Simulation summary

MoInZn₂O₅ (R3m, no. 160) | r2SCAN+U | computed energy gap 0.29 eV
Sn₄As₂Se (R3̄m, no. 166) | r2SCAN+rVV10 | theoretical density 6.36 g/cm³ | ΔE vs. competing phases 68 meV per atom | cohesive energy per atom 3.37 eV per atom | Fermi-level density of states 0.29 per eV per atom
Sc₂SrO₂ (Cmmm, no. 65) | DFT (r2SCAN) | formation energy -2.51 eV per atom
Bi2SiS5 (P-1) | r2SCAN+rVV10 | formation energy -0.53 eV per atom
CuMn4SbTe3 (Cm) | r2SCAN+rVV10 | B0 34 GPa
Cs₆TeS (Imm2, no. 44) | r2SCAN+rVV10 | elastic shear modulus 3 GPa | Young's modulus E 8 GPa
Co₉Ta₂Ti (P4/mmm, no. 123) | DFT (r2SCAN) | elastic shear modulus 92 GPa | Young's modulus E 243 GPa
WMn₂O₇ (P3c1, no. 158) | r2SCAN+U+rVV10 | net magnetization 0.00 Bohr magnetons per atom